DFT results

## c-diindium trioxide, tellurium at the oxygen position, charge 0, atom: In with 5 O at 2.05 to 2.57 Å and 1 Te at 2.52 Å, 2.5 Å from the defect
r2SCAN results
ground-state q_Bader(In): 1.69 e
shift in the QTAIM atomic charge of In from its value in the defect-free crystal: -0.24 e